crystal & system & theory & remark & ⁹¹Zr dipolar hyperfine term T (A∥ = a$_{iso}$ + 2T) [MHz] \\
\hline
m-zirconia & Hf-on-Zr substitution next to a C-on-O substitution, charge +3, spin 1/2, on the O site with 3 Zr at a mean 2.09 Å, about C1 symmetry, nucleus: Zr with 6 O at 2.06 to 2.21 Å and 1 C at 2.33 Å, 2.33 Å from the atom with the most spin & r2SCAN on HSE06 geometries & the isotropic part lacks core polarization; in a test radical the isotropic part was over 25% off the all-electron value & -11.5 \\